Computed values

| Crystal | Symmetry | Method | Remark | K/G | Longitudinal sound velocity [km/s] | Shear wave velocity [km/s] | Mean sound velocity vm [km/s] | Debye temperature θD [K] | Amorphous limit of the lattice thermal conductivity [W m⁻¹ K⁻¹] |
|---|---|---|---|---|---|---|---|---|---|
| La2Al3Ge4 | Cmce | r²SCAN | metallic, and in good metals electrons carry most of the heat | 1.80 | 4.70 | 2.66 | 2.95 | 320 | 0.74 |
| Y12In3Al | P4/mmm | r²SCAN | metallic, and in good metals electrons carry most of the heat | 1.56 | 4.17 | 2.45 | 2.72 | 265 | 0.54 |
| Zr-Rh-Cu compound Zr6RhCu5 | #65 | r²SCAN | metallic, and in good metals electrons carry most of the heat | 3.74 | 4.80 | 2.13 | 2.40 | 276 | 0.75 |
| La2Pt3InSi4 (lanthanum platinum indium silicide) | #115 | r²SCAN | metallic, and in good metals electrons carry most of the heat | 2.28 | 4.73 | 2.49 | 2.78 | 310 | 0.76 |
| RbInS2 (rubidium indium sulfide) | #15 | r2SCAN+rVV10 | - | 2.56 | 3.47 | 1.76 | 1.97 | 190 | 0.41 |
| CrTiP2O8 | #1 | r2SCAN+U | - | 2.41 | 8.03 | 4.15 | 4.65 | 599 | 1.7 |
| Ti5Rh4Pt | P4/mmm | r²SCAN | metallic, and in good metals electrons carry most of the heat | 2.99 | 5.47 | 2.63 | 2.96 | 358 | 0.99 |
| TiIr4Zn2Ge (titanium iridium zinc germanide) | #123 | r²SCAN | metallic, and in good metals electrons carry most of the heat | 4.51 | 4.55 | 1.88 | 2.13 | 264 | 0.80 |